Computed values

Within PBE0-D3(BJ)//ωB97X-D3(BJ), the gas-phase ion-pair formation e⁻ + Zr(NMe2)(OH) → Zr(OH)⁻ + NMe2⁺ (rearranged) + e⁻ (remark: not checked against measurements; a ground state's spin is unsure) is found to have a thermodynamic threshold energy at 0 K of 9.06 eV.

Within PBE0-D3(BJ)//ωB97X-D3(BJ), dissociative ionization of gaseous PH2(NiPr2) by electron impact to give PH2, rearranged NiPr2⁺ and 2 outgoing electrons (remark: not checked against measurements) is found to have a thermodynamic threshold energy at 0 K of 7.26 eV.

the gas-phase dissociative ionization e⁻ + MoCp(OH)2 → MoCp(OH) + OH⁺ + 2 e⁻ was studied in CCSD(T)//ωB97X-D3(BJ) (remark: not checked against measurements; a ground state's spin is unsure), where its thermodynamic threshold energy at 0 K equals 16.67 eV.

the gas-phase dissociative electron attachment e⁻ + VH(NHMe)3 → VH(NHMe)2 + NHMe⁻ was studied in CCSD(T)//ωB97X-D3(BJ) (remark: not checked against measurements; some of this molecule's thresholds have a large triples correction), where its thermodynamic threshold energy at 0 K equals 2.96 eV.

the I-loss channel forming Fe(CO)3⁻ in DEA to gaseous FeI(CO)3 was studied in CCSD(T)//ωB97X-D3(BJ) (remark: not checked against measurements; some of this molecule's thresholds have a large triples correction; a ground state's spin is unsure; spin-contaminated), where its thermodynamic threshold energy at 0 K equals 0.80 eV.

Within CCSD(T)//ωB97X-D3(BJ), the ionizing electron–C2F5CH2OH collision producing C2F5 + CH2OH⁺ + 2e in the gas phase (parent molecule: 2,2,3,3,3-pentafluoro-1-propanol) is found to have a thermodynamic threshold energy at 0 K of 11.49 eV.

the gas-phase ion-pair formation e⁻ + MnCpF → MnCp⁺ + F⁻ + e⁻ was studied in CCSD(T)//ωB97X-D3(BJ) (remark: not checked against measurements), where its thermodynamic threshold energy at 0 K equals 8.94 eV.

Within CCSD(T)//ωB97X-D3(BJ), the O-loss channel forming OsF4⁻ in DEA to gaseous OsOF4 (remark: not checked against measurements; some of this molecule's thresholds have a large triples correction) is found to have a thermodynamic threshold energy at 0 K of 0.70 eV.

the gas-phase ion-pair formation e⁻ + Zr(NH2)2(NMe2) → Zr(NH2)2⁻ + NMe2⁺ (rearranged) + e⁻ was studied in r2SCAN-D4//ωB97X-D3(BJ) (remark: not checked against measurements), where its thermodynamic threshold energy at 0 K equals 9.47 eV.

Within CCSD(T)//ωB97X-D3(BJ), the gas-phase dissociative ionization e⁻ + YCl2(OSiMe3) → YCl2 + OSiMe3⁺ (rearranged) + 2 e⁻ (remark: not checked against measurements) is found to have a thermodynamic threshold energy at 0 K of 11.96 eV.

Within r2SCAN-D4//ωB97X-D3(BJ), the gas-phase dissociative electron attachment e⁻ + Ge(NH2)(dmamp) → Ge(NH2) + dmamp⁻ (dmamp: 1-dimethylamino-2-methyl-2-propoxo) (remark: not checked against measurements) is found to have a thermodynamic threshold energy at 0 K of 2.10 eV.

Within ωB97M-V//ωB97X-D3(BJ), the gas-phase dissociative ionization e⁻ + TiCl3(hmds) → TiCl2(hmds)⁺ (rearranged) + Cl + 2 e⁻ (hmds: bis(trimethylsilyl)amido) (remark: not checked against measurements) is found to have a thermodynamic threshold energy at 0 K of 10.51 eV.

Within ωB97M-V//ωB97X-D3(BJ), the gas-phase dissociative ionization e⁻ + MgCp(tBu) → Mg(tBu) + Cp⁺ + 2 e⁻ (remark: not checked against measurements) is found to have a thermodynamic threshold energy at 0 K of 11.90 eV.

Within r2SCAN-D4//ωB97X-D3(BJ), the gas-phase dissociative electron attachment e⁻ + MgCp(NEt2) → Mg(NEt2)⁻ + Cp (remark: not checked against measurements) is found to have a thermodynamic threshold energy at 0 K of 2.54 eV.

Within CCSD(T)//ωB97X-D3(BJ), the gas-phase dissociative electron attachment e⁻ + MgCp(vinyl) → Mg(vinyl)⁻ + Cp (remark: not checked against measurements) is found to have a thermodynamic threshold energy at 0 K of 2.69 eV.

the gas-phase dissociative ionization e⁻ + MgCp(tBu) → MgCp + tBu⁺ + 2 e⁻ was studied in r2SCAN-D4//ωB97X-D3(BJ) (remark: not checked against measurements), where its thermodynamic threshold energy at 0 K equals 8.53 eV.

the gas-phase dissociative ionization e⁻ + SiH3(NsBu2) → SiH3 + NsBu2⁺ (rearranged) + 2 e⁻ was studied in CCSD(T)//ωB97X-D3(BJ) (remark: not checked against measurements), where its thermodynamic threshold energy at 0 K equals 8.30 eV.

the gas-phase ion-pair formation e⁻ + SeCl(NHtBu) → SeCl⁻ + NHtBu⁺ (rearranged) + e⁻ was studied in B2GP-PLYP-D3(BJ)//ωB97X-D3(BJ) (remark: not checked against measurements), where its thermodynamic threshold energy at 0 K equals 5.11 eV.

Within PBE0-D3(BJ)//ωB97X-D3(BJ), the gas-phase dissociative electron attachment e⁻ + YCl2(OSiMe3) → YCl(OSiMe3) + Cl⁻ (remark: not checked against measurements) is found to have a thermodynamic threshold energy at 0 K of 1.69 eV.

the gas-phase dissociative electron attachment e⁻ + LaCl2(OiPr) → LaCl2⁻ + OiPr was studied in CCSD(T)//ωB97X-D3(BJ) (remark: not checked against measurements), where its thermodynamic threshold energy at 0 K equals 3.72 eV.

Within B2GP-PLYP-D3(BJ)//ωB97X-D3(BJ), the gas-phase dissociative electron attachment e⁻ + AsMe2(SiMe3) → AsMe2 + SiMe3⁻ (remark: not checked against measurements) is found to have a thermodynamic threshold energy at 0 K of 2.06 eV.

the gas-phase dissociative ionization e⁻ + InCp3 → InCp2 + Cp⁺ + 2 e⁻ was studied in ωB97M-V//ωB97X-D3(BJ) (remark: not checked against measurements), where its thermodynamic threshold energy at 0 K equals 10.42 eV.

Within r2SCAN-D4//ωB97X-D3(BJ), the gas-phase ion-pair formation e⁻ + Zr(OMe)3(OSiMe3) → Zr(OMe)3⁺ + OSiMe3⁻ + e⁻ (remark: not checked against measurements) is found to have a thermodynamic threshold energy at 0 K of 8.55 eV.

Within PBE0-D3(BJ)//ωB97X-D3(BJ), the gas-phase dissociative electron attachment e⁻ + ScCl3(SMe2) → ScCl2(SMe2)⁻ (as loosely held pieces) + Cl (remark: not checked against measurements; another form is lower in this method) is found to have a thermodynamic threshold energy at 0 K of 4.85 eV.